Computed values

| crystal | space group | case | theory | result |
|---|---|---|---|---|
| Mn2SnS4 | No. 65 | transition: Néel | r2SCAN fit to orders | Weiss temperature θ from a fit to spin-configuration energies -462 K; spin-wave bandwidth (total-energy mapping method) 35 meV; magnon speed from a fit to the energies of magnetic configurations 15.7 km/s |
| CuMn(CO3)2 | P-1 | - | r2SCAN+U | volume per atom 9.8 Å³/atom |